Formula & Space group & Case & Functional & Remark & Result \\
\hline
rhombohedral KSScSe & R3m, #160 & - & DFT-PBEsol & - & hole mass (harmonic mean over directions) 0.413 m_e; shear modulus (Hill average) 30.88 GPa; Young's modulus (Hill average) 76.51 GPa; elastic constant C11 95.00 GPa; elastic constant C12 26.35 GPa \\
rhombohedral Mg$_2$Nb$_2$O$_8$Sr & R3m, #160 & - & r2SCAN-L & doubtful & hole mass (harmonic mean over directions) 2.284 m_e \\
orthorhombic H$_6$O$_2$SSi$_2$ & Cmcm, #63 & - & MGGAC & - & hole mass (harmonic mean over directions) 2.137 m_e \\
triclinic C$_{10}$H$_{15}$N$_3$O$_8$ & P1, #1 & - & DFT (LDA) & doubtful & hole mass (harmonic mean over directions) 3.172 m_e \\
triclinic C$_9$H$_6$AuClN$_3$PS$_3$ & P$\bar{1}$, #2 & at 6 GPa & r2SCAN+D3(BJ) & doubtful: the cell isn't fully relaxed & hole mass (harmonic mean over directions) 1.328 m_e \\
orthorhombic GaInS$_3$ & Cmc2$_1$, #36 & +1% uniaxial strain along [001], other dimensions held & r2SCAN+D3(BJ) & - & hole mass (harmonic mean over directions) 0.814 m_e; energy relative to the unstrained cell 0.830 meV/atom; uniaxial stress, positive in tension 1.297 GPa \\
Al2Ti2O7 & C2/m & - & SCAN+rVV10 & - & hole mass (harmonic mean over directions) 1.458 m_e \\
monoclinic Mg$_2$O$_8$Si$_2$Sn & C2/m, #12 & on the lattice of Mg2SnGe2O8 & OFR2 & doubtful & hole mass (harmonic mean over directions) 2.666 m_e \\
oxammite (C$_2$H$_{10}$N$_2$O$_5$) & - & at 2 GPa & LAK & doubtful & hole mass (harmonic mean over directions) 4.269 m_e \\
rhombohedral lithium ytterbium oxide & R$\bar{3}$m, #166 & - & DFT-PBEsol & 4f levels left out & hole mass (harmonic mean over directions) 1.621 m_e; shear modulus (Hill average) 50.44 GPa; Young's modulus (Hill average) 129.4 GPa; elastic constant C11 272.5 GPa; elastic constant C12 78.46 GPa \\
Cd3STe2 & Imm2 & on the lattice of Hg3STe2 & DFT (LDA) & - & hole mass (harmonic mean over directions) 0.104 m_e \\
SnCl2F & I4/mmm & - & hybrid DFT (HSE06) & doubtful & hole mass (harmonic mean over directions) 0.493 m_e \\
Kr & P63/mmc & - & r2SCAN+D3(BJ) & - & hole mass (harmonic mean over directions) 2.257 m_e \\
trigonal ordered BiIn$_{0.5}$Ga$_{0.5}$CO & P3m1, #156 & on the lattice of Y2InGaC2O2 & DFT-PBEsol & - & hole mass (harmonic mean over directions) 0.623 m_e; shear modulus (Hill average) 37.05 GPa; Young's modulus (Hill average) 104.3 GPa; elastic constant C11 251.9 GPa; elastic constant C12 143.4 GPa \\
brownmillerite barium indate & - & +1% biaxial strain in the (001) plane, other dimensions held & DFT-PBEsol & doubtful & hole mass (harmonic mean over directions) 0.722 m_e \\
orthorhombic BaPdS$_2$ & Cmcm, #63 & -2% biaxial strain in the (001) plane & TASK & doubtful & hole mass (harmonic mean over directions) 1.391 m_e \\
rhombohedral HS$_2$V & R3m, #160 & - & DFT (r2SCAN) & - & hole mass (harmonic mean over directions) 1.582 m_e \\
orthorhombic Ag$_3$BrI$_2$ & Imm2, #44 & - & DFT (LDA) & - & hole mass (harmonic mean over directions) 0.371 m_e \\
rhombohedral CaCl$_6$Ti & R$\bar{3}$m, #166 & - & DFT-PBEsol & doubtful & hole mass (harmonic mean over directions) 5.404 m_e \\
NOClF4 & I4cm & at 1 GPa & rev-vdW-DF2 & doubtful & hole mass (harmonic mean over directions) 5.771 m_e \\
Tl2GeSe3 & P-1 & - & DFT (r2SCAN) & - & hole mass (harmonic mean over directions) 0.674 m_e \\
rhombohedral Mg$_5$PbSSe$_5$ & R3, #146 & - & DFT (LDA) & - & hole mass (harmonic mean over directions) 1.196 m_e; shear modulus (Hill average) 10.92 GPa; Young's modulus (Hill average) 30.31 GPa; elastic constant C11 64.07 GPa; elastic constant C12 45.19 GPa \\
monoclinic C$_6$H$_4$ClNO & P2$_1$, #4 & at 0.5 GPa & rVV10 & doubtful: it relaxed to a cell whose proportions differ from the given one's by over 8% & hole mass (harmonic mean over directions) 2.264 m_e \\
monoclinic Ca$_2$S$_6$SnZr & P2$_1$/c, #14 & -0.8% biaxial strain in the (001) plane & DFT-PBEsol & - & hole mass (harmonic mean over directions) 0.577 m_e; energy relative to the unstrained cell 1.273 meV/atom; mean in-plane stress, positive in tension -1.114 GPa \\